DFT results

formula	space group	functional	formation energy referenced to the R3m phases of Cd6S5Se and Hg6S5Se [meV per atom]
Cd5Hg7S10Se2	Pm	PBEsol	2.923